Simulation summary

* acid hydrolysis of the Si–Si bond in the silicon cluster model SiH(SiH3)F-SiH3 by H3O⁺ in aqueous solution, plus 3 explicit H2O, etchant conc. 1 M, proceeding associatively: ωB97M-V/SMD//B3LYP-D4 (remark: this method missed its lab check; no saddle was found, so a constrained structure stands in for it; probably too high, as the hydronium must stay beside the bond) E_el(TS1, Si-O formation) − E_el(separated reactants) 14.1 kJ mol⁻¹
* HCl adsorbed on the Si-terminated CoSi2(111) surface pre-covered by 10.8 H nm⁻², A = 1.12 nm²: rev-vdW-DF2 (remark: this method missed its lab check on clean surfaces) adsorbate binding energy (negative = attractive) -0.25 eV, change in adsorbate binding energy from the clean surface (positive = weakened, negative = strengthened) -0.03 eV